Calculated properties

- TiWO5 in Amm2, -1.2% biaxial strain in the (010) plane: DFT-PBE density of states within about 0.2 eV of the Fermi energy 0.078 states/eV per atom, energy relative to the unstrained structure 5.817 meV per atom, average of the two in-plane principal stresses (tension taken as positive) -5.622 GPa
- fcc Fe in Fm-3m: DFT (r2SCAN) (remark: not the ground state) density of states within about 0.2 eV of the Fermi energy 0.792 states/eV per atom, mean Fermi velocity ⟨vF⟩ 4.482 10⁵ m/s, spin polarisation in the vicinity of the Fermi level -66.95 %, maximum site-projected spin moment 2.904 μB; vs experiment: ordered moment 0.7 μB (γ, for Fe, neutron diffraction)
- NiAl2 in P-3m1, -2.4% strain applied along the [0001] axis: optB88-vdW density of states within about 0.2 eV of the Fermi energy 0.400 states/eV per atom
- ZrTiSi2 in Pmc2_1, +2% strain applied along the [001] axis: DFT-PBEsol density of states within about 0.2 eV of the Fermi energy 0.311 states/eV per atom, energy relative to the unstrained structure 3.344 meV per atom, uniaxial stress (tension positive) 3.314 GPa
- GaAlNSb in P3m1: DFT (r2SCAN) density of states within about 0.2 eV of the Fermi energy 0.257 states/eV per atom
- TiSnSSe3, ultrathin sheet, uniaxially strained by +3% along a shortest lattice vector, transverse dimensions unchanged: DFT (LDA) density of states within about 0.2 eV of the Fermi energy 0.239 states/eV per atom, energy relative to the unstrained structure 6.679 meV per atom, uniaxial stress (tension positive) 1.743 N/m
- Al4C2Ge in R3m: rev-vdW-DF2 density of states within about 0.2 eV of the Fermi energy 0.270 states/eV per atom
- face-centered cubic Rh: DFT (LDA) density of states within about 0.2 eV of the Fermi energy 1.260 states/eV per atom, mean Fermi velocity ⟨vF⟩ 6.259 10⁵ m/s
- NiMo2 in I4/mmm: DFT (LDA) density of states within about 0.2 eV of the Fermi energy 1.461 states/eV per atom, mean Fermi velocity ⟨vF⟩ 2.013 10⁵ m/s
- V2H in C2/m, +3% biaxial strain in the (001) plane: DFT-PBEsol density of states within about 0.2 eV of the Fermi energy 0.671 states/eV per atom, mean Fermi velocity ⟨vF⟩ 3.550 10⁵ m/s, energy relative to the unstrained structure 14.93 meV per atom, average of the two in-plane principal stresses (tension taken as positive) 8.628 GPa
- SnZnSe2 in P-6m2, using the SnZnS2 cell parameters: rev-vdW-DF2 density of states within about 0.2 eV of the Fermi energy 0.257 states/eV per atom
- Ni3Cu4 in C2/m, uniaxial ε_[010] = +1.5%, ε⊥ = 0: DFT-PBEsol (remark: doubtful) density of states within about 0.2 eV of the Fermi energy 0.848 states/eV per atom, spin polarisation in the vicinity of the Fermi level -16.10 %
- AgCuCd in Imma: PBE+SOC density of states within about 0.2 eV of the Fermi energy 0.346 states/eV per atom
- RuSb4 in P2_1/c: DFT-PBE density of states within about 0.2 eV of the Fermi energy 0.496 states/eV per atom, polycrystalline shear modulus in the Voigt-Reuss-Hill approximation 26.59 GPa, polycrystalline Young's modulus (Hill) 71.70 GPa, ν (Hill average) 0.348, polycrystalline P-wave velocity 3.882 km/s, vt (polycrystal) 1.875 km/s
- Mn2OSe in C2, using the Cu2OSe cell parameters: DFT-PBE density of states within about 0.2 eV of the Fermi energy 1.040 states/eV per atom, mean Fermi velocity ⟨vF⟩ 1.988 10⁵ m/s, spin polarisation in the vicinity of the Fermi level 1.98 %, maximum site-projected spin moment 3.053 μB
- TaNbN2 in Pmm2, applied [100]–[001] shear of +3%: DFT-PBE density of states within about 0.2 eV of the Fermi energy 0.065 states/eV per atom, energy relative to the unstrained structure 7.006 meV per atom, shear component of the stress tensor 6.737 GPa